Formula & Symmetry & Case & Functional & Result \\
\hline
BiP & P21/m & at 0.5 GPa & BEEF-vdW & density of states within about 0.2 eV of the Fermi energy 0.367 states/eV per atom; avg. Fermi velocity vF 8.706 10⁵ m/s \\
InB₃P₄ & P3m1 & - & DFT (LDA) & density of states within about 0.2 eV of the Fermi energy 0.178 states/eV per atom \\
BaSc₂FeO₆ & R3̄ & shear strain of +0.75% between the [0001] and [11̄00] directions & DFT-PBEsol & density of states within about 0.2 eV of the Fermi energy 0.550 states/eV per atom; spin polarization near the Fermi level -100 %; maximum local spin moment 1.600 μB; strain energy Es 0.086 meV atom⁻¹; shear component of the stress tensor 0.296 GPa \\
SnGePb₄ & Cm & P = 2 GPa & DFT-HSE06 & density of states within about 0.2 eV of the Fermi energy 0.148 states/eV per atom \\
Ru2PtNiAl4 & P4mm & - & optB88-vdW & density of states within about 0.2 eV of the Fermi energy 0.425 states/eV per atom \\
Ta₆PdPt & Pm3̄ & -0.8% [111] uniaxial strain & DFT-r2SCAN & density of states within about 0.2 eV of the Fermi energy 1.002 states/eV per atom; strain energy Es 0.751 meV atom⁻¹; stress along the uniaxial loading direction (positive for tension) -1.732 GPa \\
HfTa₄N₄ & I4/m & - & DFT-r2SCAN & density of states within about 0.2 eV of the Fermi energy 0.400 states/eV per atom \\
PdAl₂Br₄Cl₂ & I4/mmm & at the lattice parameters of PdTl₂Br₄Cl₂ & MVS & density of states within about 0.2 eV of the Fermi energy 0.251 states/eV per atom \\
Y₄Zn₃In & R3̄m & under biaxial strain of +2% in the (112̄0) plane & DFT-PBEsol & density of states within about 0.2 eV of the Fermi energy 0.926 states/eV per atom; strain energy Es 6.847 meV atom⁻¹; mean in-plane stress (negative in compression) 2.459 GPa \\
HgSn₃TeSe₃ & Amm2 & - & DFT-PBEsol & density of states within about 0.2 eV of the Fermi energy 0.263 states/eV per atom \\
W₂MoRh & R3̄m & at the lattice parameters of W₂MoCo & DFT-r2SCAN & density of states within about 0.2 eV of the Fermi energy 1.028 states/eV per atom; avg. Fermi velocity vF 4.192 10⁵ m/s \\
CuFeBi & P4/nmm & -0.8% [001] uniaxial strain & vdW-DF-C09 & density of states within about 0.2 eV of the Fermi energy 0.394 states/eV per atom; spin polarization near the Fermi level -8.10 %; maximum local spin moment 2.427 μB \\